MgHg4Se2Te3 [R3m], on the lattice of CdHg4Se2Te3 | HSE06 | theoretical energy gap 0.00 eV
NaGdSe2 [R-3m], -2.4% biaxial strain in the (0001) plane | HSE06+SOC (remark: doubtful: the k-points may have missed a band edge, or a crossing of bands) | theoretical energy gap 2.05 eV